crystal & system & method & remark & result \\
\hline
Si(111), with one H on each top Si atom & etch step (*Si)3SiCl + Cl2(g) → (*Si)2SiCl2 + *SiCl (Cl2 breaking the Si-Si back bond), 1.15 nm² cell & HSE06-D3(BJ)//r²SCAN+rVV10 & not checked against measurements; a ligand bridges two atoms, which the equation doesn't show; other bonds change too & ΔE from the separated reactants to the product -0.21 eV \\
layer of chlorine (11.3 atoms/nm²) sandwiched between two (110) surfaces of C11b-type MoSi2 & listed in order from bottom to top, close-packed rows aligned in plane & r2SCAN & an idealized interface & mean net Bader charge on interlayer Cl -0.66 e; nearest-neighbor Cl-Si distance (shortest) 2.15 Å; nearest-neighbor Cl-Mo distance (shortest) 2.40 Å \\
neutral N atom interacting with a neutral Ga atom in vacuum & positive sign corresponds to δ+ on Ga, lowest electronic state obtained & scalar-relativistic r²SCAN & - & dipole moment at R = 0.125 Å -2.14 D; dipole moment at R = 0.15 Å -1.52 D; dipole moment at R = 0.2 Å -0.29 D; dipole moment at R = 0.25 Å 0.79 D; dipole moment at R = 0.3 Å 1.89 D; dipole moment at R = 0.35 Å 2.46 D \\
a-SiO2 with an OH site density of 4.1 sites/nm² & reaction O-H* + RuCp2 → O-Ru(C5H5)* + CpH (RuCp2 = bis(cyclopentadienyl)ruthenium) at a full inhibitor layer of acetic acid (bound by AcOH + OH* → C2H3O2* + H2O; 3.4 per nm²), less one molecule per cell,, 1.45 nm² periodic slab, gas held at 10 Pa & transition-state theory on rev-vdW-DF2//r²SCAN+rVV10 & not checked against measurements; one patch of a glass that a learned potential made; the slab has a lower form; with estimated vibrations & log10 of the net rate per site in s⁻¹ at 150 °C, ignoring competing reactions -20.7; log10 of the net rate per site in s⁻¹ at 250 °C, ignoring competing reactions -16.9; log10 of the net rate per site in s⁻¹ at 350 °C, ignoring competing reactions -14.3 \\
bare (-111) surface of monoclinic HfO2 & O atom (bonded to C; 5.3 Å above the adsorbate-free surface's top heavy atom) of intact adsorbed Mo(CO)6, surface coverage 0.76 nm⁻² & r²SCAN+rVV10 & - & interatomic distance between bonded O and C atoms 1.14 Å \\
gas-phase dissociation Rh(cod) → Rh + cod & cod: 1,5-cyclooctadiene & ωB97M-V//ωB97X-D3(BJ) & not checked against measurements; a ground state's spin is unsure; an atom's spin-orbit lowering may be too small & bond strength (BDE, 0 K) 2.75 eV \\
Si–H bond cleavage in the silicon cluster model Si(SiH3)(OH)2-H by OH⁻ in aqueous solution & associative pathway, 3 additional explicit waters, etchant concentration 1 mol/L & ωB97M-V/SMD//B3LYP-D4 & this method missed its lab check & electronic energy of the product complex relative to the isolated reactants -145.2 kJ/mol \\
amorphous InGaZnO4 & O atom (bonded to 2 Ga and 1 Zn at 1.85 to 2.00 Å), defect-free, quenched sample 6 & LAK on r²SCAN geometries & such values missed their lab check; a learned potential made the glass & ¹⁷O QCC (C_Q) 4.49 MHz \\